Calculated properties

Formula  Space group  Method  Hole effective mass mh* harmonically averaged over directions [mₑ]  G_VRH [GPa]  Young's modulus E in the Hill approximation [GPa]  Elastic modulus C11 [GPa]  Elastic modulus C12 [GPa]
PbBi2O6  P-31m  r2SCAN  0.615  36.70  96.46  183.9  101.2